Simulation summary

At the PBE level, Ga₂Sc₂P₃N (I4/mmm) (remark: doubtful: the cell and its end members may not have kept one structure) shows an E_mix (ref. GaScN₂ and GaScP₂, both P4/mmm) of 46.00 meV atom⁻¹.